| Crystal | Space group | Theory | Calculated bandgap energy [eV] |
|---|---|---|---|
| tetragonal ordered Sn0.5Ge0.5O2 | P-42_1m | AM05 | 0.73 |